PBEsol on HSE06 bands with spin–orbit coupling run on LiTaRuSi [F-43m] finished: spherically averaged electron mobility μ_n (300 K) = 448.4 cm²/Vs, direction-averaged hole drift mobility at 300 K = 159.1 cm²/Vs
PBEsol on HSE06 bands with spin–orbit coupling run on AlBN2 [P-4m2], at p = 2.5 GPa finished: spherically averaged electron mobility μ_n (300 K) = 691.5 cm²/Vs, basal-plane component of the electron mobility tensor at 300 K = 811.8 cm²/Vs, mobility of electrons parallel to the c axis at T = 300 K = 450.9 cm²/Vs, direction-averaged hole drift mobility at 300 K = 95.33 cm²/Vs, mobility of holes parallel to the basal plane at T = 300 K = 108.5 cm²/Vs, hole mobility along the c axis at 300 K = 68.92 cm²/Vs
PBEsol on HSE06 bands with spin–orbit coupling run on GeSi3 [Pmmn], biaxially strained by -1.5% in the (001) plane (remark: doubtful) finished: spherically averaged electron mobility μ_n (300 K) = 736.7 cm²/Vs, directionally averaged electron mobility in the plane of the applied strain at T = 300 K = 611.7 cm²/Vs, electron mobility perpendicular to the strained plane at 300 K = 986.7 cm²/Vs, direction-averaged hole drift mobility at 300 K = 2715 cm²/Vs, average hole drift mobility in the plane of strain at 300 K = 2789 cm²/Vs, hole mobility perpendicular to the strained plane at 300 K = 2565 cm²/Vs
PBEsol on HSE06 bands with spin–orbit coupling run on rock-salt AlN, ε_[111] = -1.6%, uniaxial finished: spherically averaged electron mobility μ_n (300 K) = 637.3 cm²/Vs, electron mobility μ_e in the loading direction at T = 300 K = 414.3 cm²/Vs, electron mobility μ_e at 300 K averaged over directions normal to the stress axis = 748.8 cm²/Vs, direction-averaged hole drift mobility at 300 K = 175.5 cm²/Vs, longitudinal hole mobility μ_h (along the stress, T = 300 K) = 401.5 cm²/Vs, average μ_h normal to the stress axis at 300 K = 62.52 cm²/Vs; vs lab value: unstrained AlN (P63mc): electron mobility = 426 cm²/(V s); unstrained AlN (wurtzite, P63mc): hole mobility = 14 cm²/(V s) (highest value)